DFT results

Mn2ZnN [Cmcm], (110) surface, slab: large by r2SCAN -> r2SCAN-calculated nitrogen adsorption energy ΔE_N 0.31 eV, r2SCAN-calculated oxygen adsorption energy ΔE_O -0.63 eV, E$_{ads}$(N) − E$_{ads}$(O) (r2SCAN) 0.946 eV
Nb$_{3}$Te$_{2}$(001) surface [I4/mmm], slab: large by r2SCAN -> r2SCAN-calculated nitrogen adsorption energy ΔE_N 2.66 eV
Hf$_{6}$N$_{5}$ [C2/m] by r2SCAN -> r2SCAN-calculated nitrogen adsorption energy ΔE_N -3.75 eV
CuZr$_{2}$Sb$_{3}$(001) surface [P-4m2], slab: large by r2SCAN -> r2SCAN-calculated nitrogen adsorption energy ΔE_N 0.00 eV
CaZr4Se8 [R-3m], (0001) surface by r2SCAN -> r2SCAN-calculated nitrogen adsorption energy ΔE_N 0.32 eV
FeMn(001) surface [Pmma], slab: large by r2SCAN -> r2SCAN-calculated nitrogen adsorption energy ΔE_N -1.14 eV, r2SCAN-calculated oxygen adsorption energy ΔE_O -0.84 eV, E$_{ads}$(N) − E$_{ads}$(O) (r2SCAN) -0.298 eV
Zr4Fe4Si7 [I4/mmm], (110) surface, slab: large by r2SCAN -> r2SCAN-calculated nitrogen adsorption energy ΔE_N -2.84 eV
Ga$_{3}$Mn$_{2}$(121) surface [P4/m] by r2SCAN -> r2SCAN-calculated nitrogen adsorption energy ΔE_N 0.17 eV
Mo$_{5}$Ti [C2/m] by r2SCAN (remark: −2.19 eV and −2.19 eV on other faces) -> r2SCAN-calculated nitrogen adsorption energy ΔE_N -2.52 eV
VTi$_{3}$C$_{2}$Sb$_{2}$(0001) surface [P3m1] by r2SCAN -> r2SCAN-calculated nitrogen adsorption energy ΔE_N -1.17 eV